Within DFT (r2SCAN), the (41-52) twin boundary in WC-type MoP (remark: not checked against measurements) is found to have a reversible work of separation into plain, relaxed crystal faces of 2.88 J/m2 and an ideal work of cleavage of the bulk crystal on the GB planes of 4.77 J/m2.

Within DFT (r2SCAN), the Σ9 (110) twist grain boundary in fcc Al (remark: not checked against measurements) is found to have a reversible work of separation into plain, relaxed crystal faces of 1.47 J/m2 and an ideal work of cleavage of the bulk crystal on the GB planes of 2.20 J/m2.

the Σ3 (110) twist grain boundary in diamond-cubic Si was studied in DFT (r2SCAN) (remark: not checked against measurements), where its reversible work of separation into plain, relaxed crystal faces equals 2.71 J/m2 and its ideal work of cleavage of the bulk crystal on the GB planes equals 3.44 J/m2.

Within DFT (r2SCAN), a Σ = 17 [11̄0] symmetrical tilt boundary on the (334) plane of b.c.c. Ta (remark: not checked against measurements; a lower structure may exist; may depend on the cell's size) is found to have a reversible work of separation into plain, relaxed crystal faces of 4.54 J/m2.